First-principles data

Task: estimate the RPA@r²SCAN result for SrRhO6Cl (P312).
Answer: formation energy from the elements -0.63 eV/atom

Task: estimate the rSCAN result for Mn2AlGaN (P4/mmm) (on the lattice of Mn2RuGaN).
Answer: magnetization M 1.07 μB/atom

Task: estimate the MS-PBEl result for Zn<sub>2</sub>GaMg (Pmma, orthorhombic) (+2% uniaxial strain along [001]).
Answer: density of states within about 0.2 eV of the Fermi energy 0.312 states/eV per atom

Task: estimate the r2SCAN meta-GGA result for SrCaHf<sub>2</sub>O<sub>6</sub> (P4/mmm, tetragonal).
Answer: crystallographic density D<sub>x</sub> 7.062 g/cm^3, mean nearest-neighbour distance 2.207 Å, cell parameter a 4.087 Å, c lattice constant 8.173 Å and average distance from the Ca site to its 12 nearest neighbors 2.875 Å

Q: What does r²SCAN+D3(BJ) give for TiVHf<sub>2</sub>S<sub>8</sub> (P-3m1, trigonal)?
A: The magnetization M is 0.08 μB/atom.

Q: What does HSE06 hybrid DFT give for GeSi5 (C222) (+3% biaxial strain in the (001) plane, other dimensions held)?
A: The mean nearest-neighbour distance is 2.408 Å, the distance from germanium to the closest atom in its first coordination shell is 2.439 Å and the maximum distance from Ge to its first-shell neighbors is 2.441 Å.

Task: estimate the DFT (PBEsol) result for SrLa<sub>2</sub>Te<sub>2</sub>F<sub>4</sub> (I4/mmm, tetragonal) (+2% uniaxial strain along [001], other dimensions held).
Answer: calculated lowest direct band-gap energy E<sub>dir</sub> 0.632 eV

Task: estimate the DFT-LDA result for Ti<sub>3</sub>Sn (Pm-3m, cubic) (+1.6% biaxial strain in the (001) plane) (remark: doubtful: the average over energy may be far from the value at the Fermi level itself, and can even change the other way).
Answer: density of states within about 0.2 eV of the Fermi energy 1.403 states/eV per atom

Q: What does r2SCAN meta-GGA give for Ti<sub>3</sub>Pt<sub>4</sub> (I4/mmm, tetragonal)?
A: The cell volume per atom is 15.9 Å^3/atom.

Task: estimate the HSE06 hybrid DFT result for LiZr<sub>3</sub>O<sub>6</sub> (Cm, monoclinic) (remark: doubtful: it includes the strain energy of another functional's geometry).
Answer: formation energy from the elements -3.23 eV/atom

Task: estimate the r2SCAN meta-GGA result for MnRh<sub>5</sub>Au<sub>2</sub> (I4/mmm, tetragonal) (remark: not the ground state).
Answer: formation energy from the elements -0.03 eV/atom

Q: What does DFT (PBEsol) give for Ta<sub>2</sub>CrFeRu<sub>2</sub> (C2/m, monoclinic) (+3% uniaxial strain along [100])?
A: The density of states within about 0.2 eV of the Fermi energy is 1.080 states/eV per atom, the electron spin polarization in an energy window around E<sub>F</sub> is -12.38 %, the max. atomic spin moment m<sub>s</sub> is 1.375 Bohr magnetons, the E<sub>strain</sub> is 11.77 meV per atom and the uniaxial stress (tension positive) is 8.690 GPa.

Q: What does Stillinger-Weber (force field) give for HgCd<sub>3</sub>Zn<sub>4</sub>Te<sub>8</sub> (R3m, rhombohedral) (+1.2% shear strain between [0001] and [1-100])?
A: The E<sub>strain</sub> is 0.221 meV per atom and the σ<sub>shear</sub> is 0.189 GPa.

Task: estimate the r2SCAN meta-GGA result for HgPbF<sub>6</sub> (R-3, rhombohedral).
Answer: cell volume per atom 16.0 Å^3/atom

Task: estimate the DFT-LDA result for K2TeBr6 (I4/m).
Answer: electron effective mass 0.62 m_0

Q: What does PET-OMat-S (machine-learned potential) give for Mg<sub>4</sub>Pt<sub>2</sub>PdIn (R-3m, rhombohedral) (on the lattice of Mg4Pt2PdAg)?
A: The single-crystal elastic constant C44 is 29.00 GPa, the Hill-averaged Poisson ratio is 0.368, the longitudinal sound speed in the polycrystalline material is 4.141 km/s, the transverse sound velocity v<sub>t</sub> of the polycrystalline aggregate is 1.892 km/s and the Debye characteristic temperature from elastic data is 249.2 K.